Simulation summary

r²SCAN+rVV10 predicts that Li2In2GeSe6 in Cc (anion: Se) has an energy of hydrolysis to H2Se of 0.20 eV per H₂O.